First-principles data

Formula; System; Theory; Remark; Segregation energy at the most stable site, relative to a substitutional site in bulk Cu (negative = favorable segregation) [eV]
Re-doped Cu Σ5 (210)[001] symmetric tilt grain boundary (fcc); areal solute density 1/0.86 nm⁻²; DFT (PBEsol); the same calculation in r2SCAN missed its lab check; -0.17